Computed values

the reaction Ni(tmeda)Cl* → NiCl* + tmeda* on Al-terminated NiAl(100), tmeda: tetramethylethylenediamine by optB88-vdW//rev-vdW-DF2 (remark: the same calculation in rev-vdW-DF2 missed its lab check; no saddle was found on the path) => barrier along the proposed path, relative to the adsorbed reactant 0.50 eV